At the BEEF-vdW level, intermetallic TiTaMo3 [Fmm2] shows a density of states within about 0.2 eV of the Fermi level of 0.945 states/eV per atom. At the DFT (PBEsol) level, a neutral Pt-on-Cu antisite (next to 3 Al, 6 Cu and 3 Pt) in PtCu3Al [R3m] (35-atom cell, from the pure elements) shows a formation energy of -0.94 eV.